reaction HF + SiH2(OH)(SiH2SiH3) → SiH2F(OH) + Si2H6 in aqueous solution, 1 mol dm⁻³ in pure water, undissociated forms, no explicit solvent; LC-ωPBE-D3(BJ)/SMD//B3LYP-D4 (remark: checked against only a few measurements; the continuum hydrates HF too weakly); Gibbs energy of reaction at 25 °C: -133.1 kJ/mol
aqueous substitution reaction between H3PO4 and Ti(OH)3(OSi(OH)3) yielding Ti(OH)3(OP(O)(OH)2) and Si(OH)4, 1 mol dm⁻³ in pure water, undissociated forms, no explicit solvent; DLPNO-CCSD(T)/CBS//B3LYP-D4 plus ωB97M-V/SMD solvation (remark: checked against only a few measurements); Gibbs energy of reaction at 25 °C: -6.6 kJ/mol
reaction Si(NH2)4 + H2O2 → NH3 + Si(NH2)3(OOH) in aqueous solution, 1 mol dm⁻³ in pure water, undissociated forms, no explicit solvent; ωB97M-V/SMD//B3LYP-D4 (remark: checked against only a few measurements); Gibbs energy of reaction at 25 °C: -37.3 kJ/mol; electronic energy of reaction: -34.8 kJ/mol
reaction HF + GeHF2(SiH3) → GeF3(SiH3) + H2 in aqueous solution, 1 mol dm⁻³ in pure water, undissociated forms, no explicit solvent; ωB97M-V/C-PCM//B3LYP-D4 (remark: checked against only a few measurements); Gibbs energy of reaction at 25 °C: -47.6 kJ/mol
the aqueous reaction HF + Ge(OH)3(OGe(OH)3) → GeF(OH)3 + Ge(OH)4, undissociated molecules at 1 mol/L in pure water, no explicit solvent; PBE0-D3(BJ)/SMD//B3LYP-D4 (remark: checked against only a few measurements; the continuum hydrates HF too weakly); Gibbs energy of reaction at 25 °C: -27.7 kJ/mol
aqueous [SiH(OH)(BH3)(SiH3)]⁻ → [Si(OH)2(BH3)(SiH3)]⁻ conversion by H2O2 with release of H2O, 1 mol dm⁻³ in pure water, undissociated forms, no explicit solvent; ωB97M-V/C-PCM//B3LYP-D4 (remark: checked against only a few measurements); Gibbs energy of reaction at 25 °C: -429.0 kJ/mol
process HF + Sn(OH)2(CH3)(OSn(OH)2(CH3)) → SnF(OH)2(CH3) + Sn(OH)3(CH3) in the aqueous phase, 1 mol dm⁻³ in pure water, undissociated forms, no explicit solvent; ωB97M-V/C-PCM//B3LYP-D4 (remark: checked against only a few measurements); Gibbs energy of reaction at 25 °C: -39.1 kJ/mol
the aqueous reaction NH3 + Zn(OH)(OZn(OH)(H2O)2)(H2O)2 → Zn(OH)(NH2)(H2O)2 + Zn(OH)2(H2O)2, undissociated molecules at 1 mol/L in pure water, no explicit solvent; ωB97M-V/C-PCM//B3LYP-D4 (remark: checked against only a few measurements); Gibbs energy of reaction at 25 °C: 51.1 kJ/mol
the aqueous reaction Br2 + In(OH)2(SbH2)(H2O) → SbH2Br + InBr(OH)2(H2O), undissociated molecules at 1 mol/L in pure water, no explicit solvent; DLPNO-CCSD(T)/CBS//B3LYP-D4 plus ωB97M-V/SMD solvation (remark: checked against only a few measurements); Gibbs energy of reaction at 25 °C: -235.2 kJ/mol
aqueous reaction CH3C(O)OOH + H16Si10 (SMILES [SiH2]1[SiH]2[SiH2][SiH]3[SiH2][SiH]1[SiH2][SiH]([SiH2]2)[SiH2]3) → CH3COOH + H16OSi10 (SMILES O[SiH]1[SiH]2[SiH2][SiH]3[SiH2][SiH]([SiH2]2)[SiH2][SiH]1[SiH2]3), 1 mol dm⁻³ in pure water, undissociated forms, no explicit solvent; ωB97M-V/SMD//B3LYP-D4 (remark: checked against only a few measurements); Gibbs energy of reaction at 25 °C: -404.9 kJ/mol; electronic energy of reaction: -414.1 kJ/mol
the aqueous reaction HF + Al(OH)2(OAlF2(H2O))(H2O) → AlF3(H2O) + Al(OH)3(H2O), undissociated molecules at 1 mol/L in pure water, no explicit solvent; PBE0-D3(BJ)/SMD//B3LYP-D4 (remark: checked against only a few measurements; the continuum hydrates HF too weakly); Gibbs energy of reaction at 25 °C: -9.5 kJ/mol
the aqueous reaction CH3C(O)OOH + GeHF2(GeH3) → CH3COOH + GeHF2(OGeH3), undissociated molecules at 1 mol/L in pure water, no explicit solvent; ωB97M-V/C-PCM//B3LYP-D4 (remark: checked against only a few measurements); Gibbs energy of reaction at 25 °C: -368.7 kJ/mol